DFT results

With r2SCAN ΔSCF on r2SCAN+rVV10 geometries, we obtain for an N atom (in C6H18HfN3; bonded to 2 C and Hf; one of 3 alike) of the adsorbed product of the step O-H* + Hf(NMe2)4 → O-Hf(NMe2)3* + HNMe2 on Ge(100)-(2×1), with one OH and one H on each dimer, and every OH on the same side of the row (coverage 0.78 per nm²) (remark: not checked against measurements; the product may have lower forms) a core-level N 1s binding-energy shift (relative to N bonded to 2 C and Hf in gaseous Hf(NMe2)4) of -0.40 eV, an initial-state part of the N 1s shift (relative to N bonded to 2 C and Hf in gaseous Hf(NMe2)4) of 0.58 eV and a final-state (screening) part of the N 1s shift (relative to N bonded to 2 C and Hf in gaseous Hf(NMe2)4) of -0.98 eV. Calculations on an In atom (bonded to 5 O; 2.60 Å from the defect) at interstitial H (charge -1; as a hydroxyl; nearest metals Zn at 2.4 Å, Zn at 2.4 Å, Zn at 2.6 Å, In at 2.6 Å and In at 2.7 Å) in amorphous multicomponent oxide with In, Ga and Zn cations in a mole ratio of 3:1:2 with LAK on r2SCAN geometries (remark: such values missed their lab check, which had only other elements; a learned potential made the glass; it may ionize in a larger cell; metals trap two of the electrons, and in HSE06 such forms are almost never as stable as charge +1) yield a quadrupole coupling C_Q of ¹¹⁵In of 163 MHz. With rev-vdW-DF2, we obtain for the Cu_3 cluster on α-cristobalite SiO2(101) (4.9 Si-H/nm²) (unreacted with the surface) (remark: the same calculation in r2SCAN+rVV10 missed its lab check; rests on an intact structure that is metastable against reacting with the surface; the flat form may be barely stable, or a saddle) an energy of the heaped or upright form less the flat-lying form of 0.08 eV. With DD-PBE0 on r2SCAN+rVV10 geometries, we obtain for Ruddlesden-Popper Sr2TiO4 with 1 Sr replaced by K and 1 Ti replaced by Ta per 4 formula units (Pmm2 symmetry, lowest in energy of the configurations tested, relaxed at zero stress) (remark: not checked against measurements) a calculated band gap of 3.78 eV.